Computed values

Task: estimate the r²SCAN result for Nb6RhPd in I4/mmm, No. 139.
Answer: R at λ = 450 nm 59 %, R at λ = 550 nm 69 %, R at λ = 633 nm 68 % and R at λ = 650 nm 67 %